Simulation summary

Within DFT (r2SCAN), Ti2PS (R3m) is found to have an unscreened Drude ħω_p of 3.83 eV, a smallest eigenvalue of the unscreened plasma frequency tensor of 3.67 eV, a lowest plasmon excitation energy of 20.65 eV, a plasmonic quality factor −ε1/ε2 at 633 nm of 0.39, a solar-weighted absorptance of an optically thick sample of 46 % and a T_vis of a 10 nm film of 38 %.
LaAuGaAl2 intermetallic (Imm2) was studied in DFT (r2SCAN), where its unscreened Drude ħω_p equals 4.21 eV, its smallest eigenvalue of the unscreened plasma frequency tensor equals 3.99 eV, its lowest plasmon excitation energy equals 13.22 eV, its plasmonic quality factor −ε1/ε2 at 633 nm equals 0.19, its solar-weighted absorptance of an optically thick sample equals 40 % and its T_vis of a 10 nm film equals 20 %.
Within DFT (r2SCAN), RuIrGa2 intermetallic (Fm-3m) is found to have an unscreened Drude ħω_p of 6.66 eV, a lowest plasmon excitation energy of 19.79 eV, a solar-weighted absorptance of an optically thick sample of 44 %, a T_vis of a 10 nm film of 35 % and an average interband ε₂ between 800 and 2500 nm of 7.4.
FeAgZn2 intermetallic (P4/mmm) was studied in DFT (r2SCAN), where its unscreened Drude ħω_p equals 5.53 eV, its smallest eigenvalue of the unscreened plasma frequency tensor equals 4.75 eV, its lowest plasmon excitation energy equals 12.04 eV, its plasmonic quality factor −ε1/ε2 at 633 nm equals 0.29, its solar-weighted absorptance of an optically thick sample equals 33 % and its T_vis of a 10 nm film equals 22 %.
Within DFT (r2SCAN), YMg3Zn8 intermetallic (P3m1) is found to have an unscreened Drude ħω_p of 4.27 eV, a smallest eigenvalue of the unscreened plasma frequency tensor of 3.83 eV, a lowest plasmon excitation energy of 12.20 eV, a plasmonic quality factor −ε1/ε2 at 633 nm of 0.48, a solar-weighted absorptance of an optically thick sample of 29 % and a T_vis of a 10 nm film of 14 %.
Within DFT (r2SCAN), Y2Pt3GaAl4 intermetallic (P-4m2) is found to have an unscreened Drude ħω_p of 4.93 eV, a smallest eigenvalue of the unscreened plasma frequency tensor of 3.04 eV, a lowest plasmon excitation energy of 15.36 eV, a plasmonic quality factor −ε1/ε2 at 633 nm of 0.72, a solar-weighted absorptance of an optically thick sample of 36 % and a T_vis of a 10 nm film of 35 %.
Within DFT (r2SCAN), FeNiPd4 (Cmmm) is found to have an unscreened Drude ħω_p of 5.81 eV, a smallest eigenvalue of the unscreened plasma frequency tensor of 5.34 eV, a plasmonic quality factor −ε1/ε2 at 633 nm of 0.56, a solar-weighted absorptance of an optically thick sample of 29 %, a T_vis of a 10 nm film of 18 % and an average interband ε₂ between 800 and 2500 nm of 44.
Within DFT (r2SCAN), Y2Ir3Si (P63/mmc) is found to have an unscreened Drude ħω_p of 3.37 eV, a smallest eigenvalue of the unscreened plasma frequency tensor of 2.65 eV, a lowest plasmon excitation energy of 17.18 eV, a solar-weighted absorptance of an optically thick sample of 43 %, a T_vis of a 10 nm film of 25 % and a hyperbolic window width of 0.00 eV.
Y6PdCu5 intermetallic (Cmmm) was studied in DFT (r2SCAN), where its unscreened Drude ħω_p equals 4.59 eV, its smallest eigenvalue of the unscreened plasma frequency tensor equals 4.48 eV, its lowest plasmon excitation energy equals 11.97 eV, its plasmonic quality factor −ε1/ε2 at 633 nm equals 0.45, its solar-weighted absorptance of an optically thick sample equals 38 % and its T_vis of a 10 nm film equals 51 %.
Within DFT (r2SCAN), TiGe (Cmcm) is found to have an unscreened Drude ħω_p of 2.87 eV, a smallest eigenvalue of the unscreened plasma frequency tensor of 2.75 eV, a lowest plasmon excitation energy of 18.47 eV, a plasmonic quality factor −ε1/ε2 at 633 nm of 0.01, a solar-weighted absorptance of an optically thick sample of 47 % and a T_vis of a 10 nm film of 30 %.
YCu6Zn6 intermetallic (Immm) was studied in DFT (r2SCAN), where its unscreened Drude ħω_p equals 4.72 eV, its smallest eigenvalue of the unscreened plasma frequency tensor equals 4.56 eV, its lowest plasmon excitation energy equals 13.01 eV, its plasmonic quality factor −ε1/ε2 at 633 nm equals 1.2, its solar-weighted absorptance of an optically thick sample equals 24 % and its T_vis of a 10 nm film equals 32 %.
Within DFT (r2SCAN), Sc2Ir3Ga intermetallic (P63/mmc) is found to have an unscreened Drude ħω_p of 2.82 eV, a smallest eigenvalue of the unscreened plasma frequency tensor of 2.62 eV, a lowest plasmon excitation energy of 15.84 eV, a solar-weighted absorptance of an optically thick sample of 40 %, a T_vis of a 10 nm film of 24 % and a hyperbolic window width of 0.00 eV.
CaZrNi2 (P4/mmm) was studied in DFT (r2SCAN), where its unscreened Drude ħω_p equals 4.38 eV, its smallest eigenvalue of the unscreened plasma frequency tensor equals 3.49 eV, its lowest plasmon excitation energy equals 12.44 eV, its plasmonic quality factor −ε1/ε2 at 633 nm equals 0.13, its solar-weighted absorptance of an optically thick sample equals 42 % and its T_vis of a 10 nm film equals 32 %.
Within DFT (r2SCAN), HfPd8Sn2 intermetallic (C2/m) is found to have an unscreened Drude ħω_p of 3.52 eV, a smallest eigenvalue of the unscreened plasma frequency tensor of 3.14 eV, a solar-weighted absorptance of an optically thick sample of 41 %, a T_vis of a 10 nm film of 23 %, a hyperbolic window width of 0.00 eV and an average interband ε₂ between 800 and 2500 nm of 44.
ZnGaAl2 (P63/mmc) was studied in DFT (r2SCAN), where its unscreened Drude ħω_p equals 9.97 eV, its smallest eigenvalue of the unscreened plasma frequency tensor equals 9.60 eV, its lowest plasmon excitation energy equals 14.89 eV, its plasmonic quality factor −ε1/ε2 at 633 nm equals 2.1, its solar-weighted absorptance of an optically thick sample equals 10 % and its T_vis of a 10 nm film equals 8 %.
Au7Ga2 (P-62m) was studied in DFT (r2SCAN), where its unscreened Drude ħω_p equals 5.17 eV, its smallest eigenvalue of the unscreened plasma frequency tensor equals 4.46 eV, its plasmonic quality factor −ε1/ε2 at 633 nm equals 0.85, its solar-weighted absorptance of an optically thick sample equals 26 %, its T_vis of a 10 nm film equals 25 % and its hyperbolic window width equals 0.00 eV.
YCu3 intermetallic (Pmmn) was studied in DFT (r2SCAN), where its unscreened Drude ħω_p equals 4.91 eV, its smallest eigenvalue of the unscreened plasma frequency tensor equals 3.54 eV, its lowest plasmon excitation energy equals 12.56 eV, its plasmonic quality factor −ε1/ε2 at 633 nm equals 1.1, its solar-weighted absorptance of an optically thick sample equals 30 % and its T_vis of a 10 nm film equals 39 %.
Co2NiSi (cobalt nickel silicide) (I-4m2) was studied in DFT (r2SCAN), where its unscreened Drude ħω_p equals 5.50 eV, its smallest eigenvalue of the unscreened plasma frequency tensor equals 5.20 eV, its lowest plasmon excitation energy equals 19.82 eV, its plasmonic quality factor −ε1/ε2 at 633 nm equals 0.01, its solar-weighted absorptance of an optically thick sample equals 38 % and its T_vis of a 10 nm film equals 17 %.
Within DFT (r2SCAN), ScHfRh2 intermetallic (Fm-3m) is found to have an unscreened Drude ħω_p of 5.92 eV, a lowest plasmon excitation energy of 12.16 eV, a plasmonic quality factor −ε1/ε2 at 633 nm of 0.22, a solar-weighted absorptance of an optically thick sample of 43 %, a T_vis of a 10 nm film of 47 % and an average interband ε₂ between 800 and 2500 nm of 18.
Within DFT (r2SCAN), Au7InGe2 (gold indium germanide) (I4/mmm) is found to have an unscreened Drude ħω_p of 6.97 eV, a smallest eigenvalue of the unscreened plasma frequency tensor of 6.61 eV, a lowest plasmon excitation energy of 11.01 eV, a plasmonic quality factor −ε1/ε2 at 633 nm of 1.3, a solar-weighted absorptance of an optically thick sample of 24 % and a T_vis of a 10 nm film of 31 %.
Within DFT (r2SCAN), PtCuAg intermetallic (P3m1) is found to have an unscreened Drude ħω_p of 7.11 eV, a smallest eigenvalue of the unscreened plasma frequency tensor of 5.93 eV, a plasmonic quality factor −ε1/ε2 at 633 nm of 0.73, a solar-weighted absorptance of an optically thick sample of 28 %, a T_vis of a 10 nm film of 30 % and a hyperbolic window width of 0.00 eV.
Y2Rh3IrGe4 (P-4m2) was studied in DFT (r2SCAN), where its unscreened Drude ħω_p equals 3.85 eV, its smallest eigenvalue of the unscreened plasma frequency tensor equals 3.41 eV, its lowest plasmon excitation energy equals 15.16 eV, its solar-weighted absorptance of an optically thick sample equals 45 %, its T_vis of a 10 nm film equals 30 % and its hyperbolic window width equals 0.00 eV.
Ti4Nb3Al intermetallic (P4/mmm) was studied in DFT (r2SCAN), where its unscreened Drude ħω_p equals 3.32 eV, its smallest eigenvalue of the unscreened plasma frequency tensor equals 3.26 eV, its lowest plasmon excitation energy equals 18.39 eV, its plasmonic quality factor −ε1/ε2 at 633 nm equals 0.41, its solar-weighted absorptance of an optically thick sample equals 34 % and its T_vis of a 10 nm film equals 24 %.
BaPd12B6 (barium palladium boride) (R-3m) was studied in DFT (r2SCAN), where its unscreened Drude ħω_p equals 3.21 eV, its smallest eigenvalue of the unscreened plasma frequency tensor equals 2.96 eV, its lowest plasmon excitation energy equals 19.69 eV, its plasmonic quality factor −ε1/ε2 at 633 nm equals 0.07, its solar-weighted absorptance of an optically thick sample equals 42 % and its T_vis of a 10 nm film equals 27 %.